gas-phase dissociation MoCl5(SMe)⁻ → MoCl5 + SMe⁻
functional: ωB97M-V//ωB97X-D3(BJ)
remark: not checked against measurements
ΔE of dissociation at 0 K: 3.43 eV

OH-containing amorphous SiO2 (OH/Si molar ratio 1/6, cell composition Si36O75H6), reaction Si-OH + NH3 → Si-NH2 + H2O of one molecule with one Si-OH bond, mean value for 3 representative bonds
functional: r2SCAN on r2SCAN+rVV10 geometries
remark: the same calculation in r2SCAN+rVV10 missed its lab check on reaction energies; the glass is a bond-switching model
ΔEr (free gas + empty glass → reacted glass + free gaseous byproduct, < 0 if favorable): 0.53 eV

a rearranged form of bare monoclinic HfO2(001), after adsorbing 2.8 HCl per nm², 1.05 nm² cell
functional: r2SCAN+rVV10
remark: from a provisional projection
ICOHP(Cl-Hf), mean for added Cl bonded to 2 Hf: -3.22 eV
mean chlorine–hafnium bond order (ICOBI) for added chlorine bound to 2 Hf: 0.47

clean molybdenum (110) surface, reaction [C4H7O]* + Mo(CO)6 → [C4H7O]Mo(CO)5* + CO at a full inhibitor layer of butanal (bound by butanal → C4H7O* + ½ H2; 5.9 per nm²), less one molecule per cell,, 1.54 nm² supercell, gas pressure 10 Pa
functional: transition-state theory on rev-vdW-DF2//r2SCAN+rVV10
remark: not checked against measurements; a higher saddle may lie on the way; an unconfirmed saddle; with estimated vibrations
log10 of the forward rate constant from the adsorbed state (s⁻¹) at 250 °C: -15.7

amorphous Ta2O5 with 4.7×10¹⁴ OH/cm², reaction [C4H9O3P]H* + HfCl4 → [C4H9O3P]HfCl3* + HCl at a full inhibitor layer of butylphosphonic acid (bound by BuPO3H2 + OH* → PC4H10O3* + H2O; 4.7 per nm²), less one molecule per cell,, 1.27 nm² supercell, gas pressure 10 Pa
functional: transition-state theory on r2SCAN+rVV10
remark: not checked against measurements; a chelated product may be lower; from a constrained structure, not a true saddle; one patch of a glass that a learned potential made; the products lie above the transition state; the reference layer relaxed to a lower form; the slab has a lower form; with estimated vibrations
log10 of the site-normalized net reaction rate in s⁻¹ at 150 °C, with competing channels neglected: 0.3
log10 of the site-normalized net reaction rate in s⁻¹ at 250 °C, with competing channels neglected: 3.2
log10 of the site-normalized net reaction rate in s⁻¹ at 350 °C, with competing channels neglected: 4.0

amorphous In2O3, In atom (neighbours O at 2.09, 2.11, 2.18, 2.26 and 2.47 Å; H at 1.83 Å; nearest metal In at 3.09 Å; 1.83 Å from the defect) at an O vacancy holding two H (charge 0; as two H on metals; the missing O was bonded to 4 In; nearest metals In at 1.8 Å, In at 2.4 Å, In at 2.5 Å, In at 3.1 Å and In at 3.7 Å)
functional: LAK ΔSCF on r2SCAN geometries
remark: not checked against measurements; a learned potential made the glass
In 3d core-level binding energy shift relative to the In average in the defect-free film: -0.11 eV

Mo(CH3NCH2)(N(CH3)2)3 adsorbed on Mo/N-terminated β-Mo2N(001)
functional: RPBE//rev-vdW-DF2
remark: the same calculation in rev-vdW-DF2 missed its lab check
E_f (vs. Mo(s), CH4(g), NH3(g), H2(g)): 10.52 eV

the aqueous cleavage of the Si-N bond of SiH-NH at a corner of the cage Si4(NH)6, whose other corners bear H (a cluster model of silicon nitride) by HF with H3O⁺, 3 further explicit waters, etchant at 1 mol/L, its parts already together, associative path
functional: LC-ωPBE-D3(BJ)/SMD//B3LYP-D4
remark: this method missed its lab check
Gibbs free energy of the reactant complex relative to the separated reactants at 25 °C: -26.2 kJ mol⁻¹
Gibbs free energy change for forming the intermediate adduct from the separated reactants at 25 °C: -93.8 kJ mol⁻¹
Gibbs energy ΔG of the post-reactive complex relative to the reactants at infinite separation (25 °C): -155.7 kJ mol⁻¹

AlN(0001), with NH2 on three in four of the top Al atoms and NH3 on the rest, reaction N-H* + Ru(cymene)(chd) → N-Ru(cymene)(chd·H)* (Ru(cymene)(chd) = (1,3-cyclohexadiene)(p-cymene)ruthenium), 1.00 nm² cell, gas at 10 Pa
functional: transition-state theory on optB88-vdW//r2SCAN+rVV10
remark: r2SCAN+rVV10 missed its lab check on sticking probabilities; a higher saddle may lie on the way; a lower path may exist; crowded by its periodic images; includes a surface proton's move; the polar slab has an unscreened field; the product can fall back, so it assumes a further step that takes 1 s
log10 of the site-normalized net reaction rate in s⁻¹ at 150 °C, with competing channels neglected: -18.0
log10 of the site-normalized net reaction rate in s⁻¹ at 250 °C, with competing channels neglected: -17.5
log10 of the site-normalized net reaction rate in s⁻¹ at 350 °C, with competing channels neglected: -17.2
log10 of the site-normalized net reaction rate in s⁻¹ at 450 °C, with competing channels neglected: -16.9

defect-free Si-O bonding site near the interface of an a-SiO2 film on a-InGaZnO4 (model 2), 0.8 Å into the amorphous SiO2 from interface 2, total charge 0, reaction: Si-O + H2 → Si-H + H-O
functional: hybrid DFT (HSE06)
remark: one path at one site in one model; an end point may not be fully relaxed; more than one step, with one saddle converged; not checked against measurements
back-reaction barrier, Eb,rev: 0.19 eV

the gas-phase ion-pair formation e⁻ + SiMe2I → SiMe2⁺ + I⁻ + e⁻
functional: r2SCAN-D4//ωB97X-D3(BJ)
remark: not checked against measurements
thermodynamic energy threshold E_thr at 0 K: 7.15 eV

gaseous tetrakis(dimethylamido)titanium (Ti(NMe2)4), Ti atom (bonded to 4 N), in the isolated-molecule limit
functional: PBEsol ΔSCF on r2SCAN+rVV10 geometries
remark: less sure for a transition metal in a compound
ΔBE(Ti 2p3/2) vs. gas-phase TiCl4 (reference Ti bonded to 4 Cl): -4.25 eV